First-principles data

ordered Rb0.5K0.5NaSe0.75S0.25 [I4mm] by ωB97X (remark: doubtful: it includes the strain energy of another functional's geometry) => mixing enthalpy with respect to P4mm RbKNa2Se2 and P4mm RbKNa2S2 4.106 meV per atom